Computed values

DFT-LDA gives tetragonal WO3 (P4/nmm) (-1.6% biaxial strain parallel to (001)) a cell length a of 5.220 Å, a cell parameter along the c axis of 3.929 Å, a volumetric mass density of 7.190 g cm⁻³, an average nearest-neighbor distance of 1.812 Å, a shortest W–neighbor distance in the first coordination shell of 1.755 Å and a first-shell W bond distance (max.) of 2.174 Å. Experimentally, unstrained WO3 (P21/c) has a density of 7.16 g/cm³. Experimentally, unstrained WO3 (α (tetragonal), P4/nmm) has a = 5.25, c = 3.915 Å (phase stable 720 to 900 C).

DFT (PBE) gives Co5CrMg2B2 (P4/mbm) a cell length a of 8.784 Å and a cell parameter along the c axis of 2.759 Å.